[DFT-LDA] Cd7HgS4Se4 in P1, neutral selenium monovacancy (site 2 of 4), 32-atom cell, from the pure elements: formation energy = 2.60 eV
[r²SCAN] Ba3Rh7B2 in C2/m, neutral rhodium monovacancy (6-fold site), 36-atom cell, from the pure elements: formation energy = 1.27 eV
[BEEF-vdW] Ni2CuAl2 in R3m, neutral Ni-on-Cu antisite, 35-atom cell, from the pure elements (remark: doubtful: it includes the strain energy of another functional's geometry): formation energy = -0.35 eV
[GGA-PBEsol] Ti3Si in Pm-3n, neutral Si vacancy, 32-atom cell, Si-rich: formation energy = 4.47 eV
[r2SCAN+D3(BJ)] 2H-SnS2 in P-3m1, neutral tin self-interstitial, 27-atom cell, S-rich: formation energy = 3.48 eV
[SevenNet-0 (machine-learned potential)] In3Ga3N4As2 in P3m1, neutral arsenic antisite on the gallium site (site 2 of 3), 36-atom cell, from the pure elements: formation energy = 1.36 eV
[r2SCAN+D4] Al2Si2O7 in P21/c, neutral Si-on-Al antisite, 44-atom cell, from the pure elements (remark: doubtful: it includes the strain energy of another functional's geometry): formation energy = 4.69 eV
[SevenNet-0 (machine-learned potential)] Ga2Al2N3As in Cm, neutral Ga vacancy (site 4 of 4), 32-atom cell, from the pure elements: formation energy = -0.94 eV
[r²SCAN] BaZn2Si2 in I4/mmm, neutral silicon antisite on the zinc site, 25-atom cell, from the pure elements: formation energy = 0.98 eV
[AM05] RbKCaH4 in I4mm, neutral Ca vacancy, 35-atom cell, from the pure elements (remark: doubtful: it includes the strain energy of another functional's geometry): formation energy = 6.62 eV
[r2SCAN+SOC] BaMg2AgSi in I4mm, neutral Si-on-Mg antisite, 25-atom cell, from the pure elements (remark: doubtful: it includes the strain energy of another functional's geometry): formation energy = 0.40 eV
[GGA-PBEsol] Mn2ZnGa in P4/mmm, neutral boron in an interstitial position, 32-atom cell, from the pure elements: formation energy = 0.56 eV